Calculated properties

Nb1 S3 Te3 W2 (Cm) was studied in BEEF-vdW, where its density of states within about 0.4 eV of the Fermi energy equals 0.357 states/eV per atom.
Within r2SCAN+rVV10, Ag15 Au6 Ni2 Zn10 (Cm) (close dopant pair) is found to have a density of states within about 0.4 eV of the Fermi energy of 0.336 states/eV per atom.
A neutral interstitial H atom in Ba1 Cu1 Si1 (P4/nmm) (24-atom supercell) was studied in rMS-RPBEl, where its density of states within about 0.4 eV of the Fermi energy equals 0.512 states/eV per atom.
Sn substituting for P in Cu1 P1 Sr1 (P6₃/mmc) (substituted fraction x = 1/8) was studied in r2SCAN, where its density of states within about 0.4 eV of the Fermi energy equals 0.145 states/eV per atom.
Within r2SCAN, Fe substituting for Al in Al2 Mn1 Si1 (P6₃/mmc) (substituted fraction x = 1/16) (remark: doubtful) is found to have a density of states within about 0.4 eV of the Fermi energy of 0.432 states/eV per atom, a spin polarisation near the Fermi level of -10.64 %, a total magnetic moment per cell of 5.114 μ_B and a maximum spin magnetic moment on a single atom of 2.716 μ_B.
Within SG4, Pd6 Sn1 Sr2 (C2/m) is found to have a density of states within about 0.4 eV of the Fermi energy of 0.375 states/eV per atom.
Cd substituting for In in Al1 In1 Sc1 Y1 (P4mm) (substituted fraction x = 1/8) was studied in HSE06, where its density of states within about 0.4 eV of the Fermi energy equals 0.436 states/eV per atom.
Within HSE06+D3(BJ), S7 Ta2 Te1 W2 (P3m1) is found to have a density of states within about 0.4 eV of the Fermi energy of 0.295 states/eV per atom.
Within LDA, Li substituting for Cu (site 1 of 2) in permingeatite (Cu₃SbSe₄) (substituted fraction x = 1/12) is found to have a density of states within about 0.4 eV of the Fermi energy of 0.360 states/eV per atom.
Al3 Hf2 Pd1 (P6₃/mmc) was studied in r2SCAN, where its density of states within about 0.4 eV of the Fermi energy equals 0.736 states/eV per atom.
A neutral Ga vacancy (site 2 of 2) in Ga2 Ir4 Mg1 Ni1 (P4/mmm) (32-atom supercell) was studied in r2SCAN, where its density of states within about 0.4 eV of the Fermi energy equals 0.451 states/eV per atom, its spin polarisation near the Fermi level equals 6.20 %, its total magnetic moment per cell equals 7.682 μ_B and its maximum spin magnetic moment on a single atom equals 1.113 μ_B.
Within HSE06, Zr substituting for Gd in Ga4 Gd1 Ni1 (P2₁/m) (substituted fraction x = 1/4) is found to have a density of states within about 0.4 eV of the Fermi energy of 0.247 states/eV per atom, a spin polarisation near the Fermi level of 0.31 %, a total magnetic moment per cell of 21.32 μ_B and a maximum spin magnetic moment on a single atom of 7.109 μ_B.
Within PBEsol, In3 Pt1 Sn2 Sr3 (P-62m) is found to have a density of states within about 0.4 eV of the Fermi energy of 0.435 states/eV per atom.
Neutral antisite Pd on the Pt sublattice in Mg1 Pd1 Pt1 Zr1 (F-43m) (32-atom supercell) was studied in OFR2, where its density of states within about 0.4 eV of the Fermi energy equals 0.602 states/eV per atom.
Within LDA, neutral antisite Si on the Pt sublattice in Ni2 Pd1 Pt1 Si2 (P4mm) (24-atom supercell) is found to have a density of states within about 0.4 eV of the Fermi energy of 0.321 states/eV per atom.
Li substituting for Ti in C54-TiSi₂ (with 8.33% lithium) was studied in r2SCAN+D3(BJ)-ATM, where its density of states within about 0.4 eV of the Fermi energy equals 0.358 states/eV per atom.
Within r2SCAN+rVV10, FeZnSn2O6 (R3) (remark: doubtful: the run may have ended in a false, metastable or unconverged electronic or spin state) is found to have a density of states within about 0.4 eV of the Fermi energy of 0.287 states/eV per atom, a spin polarisation near the Fermi level of -94.34 % and a maximum spin magnetic moment on a single atom of 3.629 μ_B.
Within HSE06, neutral antisite Hf on the Co sublattice in Co1 Hf1 Si1 (Pnma) (24-atom supercell) is found to have a density of states within about 0.4 eV of the Fermi energy of 0.431 states/eV per atom.
Mo3 Ta1 (Immm) was studied in HSE06, where its density of states within about 0.4 eV of the Fermi energy equals 0.408 states/eV per atom.
Al2 Ni1 Pt3 (C2/m) was studied in r2SCAN, where its density of states within about 0.4 eV of the Fermi energy equals 0.387 states/eV per atom.
Br substituting for Te in Th3P4-type La₃Te₄ (substituted fraction x = 1/16) was studied in AM05, where its density of states within about 0.4 eV of the Fermi energy equals 0.731 states/eV per atom.
Co1 Fe2 Pd9 (P4/mmm) was studied in r2SCAN+rVV10, where its density of states within about 0.4 eV of the Fermi energy equals 0.761 states/eV per atom, its spin polarisation near the Fermi level equals -45.37 % and its maximum spin magnetic moment on a single atom equals 3.566 μ_B.
A neutral Si-on-Al antisite (3-fold site) in Hf2Al2Si2C5 (R3m) (44-atom cell) was studied in HSE06, where its density of states within about 0.4 eV of the Fermi energy equals 0.151 states/eV per atom.
Within LDA, Ba1 Mg1 Sr2 (P4mm) is found to have a density of states within about 0.4 eV of the Fermi energy of 1.070 states/eV per atom.